Computed values

According to r2SCAN+rVV10, Li₂HgGa₂I₆ (P-1) has a volume of 35.2 Å³/atom. At the r2SCAN+rVV10 level, SrZn₂Br₆ (C2/c) shows a nearest neighbours (Zn–Br) of 2.37 Å and a nearest neighbours (Sr–Br) of 2.96 Å. According to r²SCAN, MnPt₂ (Cmcm) has an absorption of a small sphere in water (400 to 700 nm) of 11 μm²/μm³ and an absorption of a small sphere in water (700 to 1350 nm) of 3.8 μm²/μm³. At the r²SCAN level, Eu₂YbTaO₆ (C2/m) shows a sizes of spin moments (with spin-orbit coupling, Eu) of 6.55 μB, a sizes of spin moments (with spin-orbit coupling, Yb) of 0.50 μB and a net spin moment (with spin-orbit coupling) of 13.05 μB per formula unit. According to r²SCAN, PaNpVO₆ (P-31c) has a hole mass (in the ab plane) of 4.0 m_e and a hole mass (along c) of 3.0 m_e. At the r²SCAN level, 99Ru Mössbauer spectroscopy of WMoRuRh (Pmmm) shows an isomer shift against Ru metal (Ru) of 0.03 mm/s, a quadrupole coupling (Ru) of 0.09 mm/s, a field gradient Vzz (Ru) of 1.11 ×10²¹ V/m² and a field gradient's asymmetry (Ru) of 0.70. At the r2SCAN+rVV10 level, Tl₂PbCu₂Br₆ (C2/m) shows an electrons per atom (filled shells, Cu 3d) of 9.8, a band centre from the valence band top (filled shells, Cu 3d) of -1.00 eV, an electrons per atom (filled shells, Br 4p) of 5.4 and a band centre from the valence band top (filled shells, Br 4p) of -3.03 eV. According to r²SCAN, Zr4RuPd (P4/mmm) has an energy of formation of -0.46 eV/atom. At the r2SCAN+rVV10 level, Cs₄P₂Se₉ (C2/c) shows a nearest neighbours (P–Se) of 2.16 Å, a nearest neighbours (Se–Se) of 2.35 Å and a nearest neighbours (Cs–Se) of 3.64 Å. At the r2SCAN+rVV10 level, NpPu₂Cl₈ (C2/m) shows an energy of formation of -2.32 eV/atom. According to r²SCAN, Sr₂MgRh₄Sb₃ (P-4m2) has a states at Fermi level with spin-orbit coupling of 0.64 per eV per atom. According to r²SCAN, GeSe (R3m) has a nearest neighbours (Ge–Se) of 2.62 Å. According to r²SCAN, V3NiP2 (Pm) has a mean Bader basin volume (V) of 9.9 Å³, a mean Bader basin volume (Ni) of 10.9 Å³ and a mean Bader basin volume (P) of 15.9 Å³. According to r²SCAN, La₃Ni₄Ga₂ (C2/m) has an elastic constant (C46) of 1.5 GPa. At the r²SCAN level, Sr₂Ag₇Al₁₂ (P-6) shows a mean Bader basin volume (Sr) of 19.0 Å³, a mean Bader basin volume (Ag) of 28.4 Å³ and a mean Bader basin volume (Al) of 13.5 Å³. At the r²SCAN level, β-SiB₃ shows a bulk modulus of 163 GPa.